compound; symmetry; theory; absolute value of eQV_zz/h at the sulfur nucleus [MHz]; highest zero-field quadrupole resonance frequency of the S nuclei [MHz]
NdAsS; Pnma; r2SCAN; 4.09; 2.07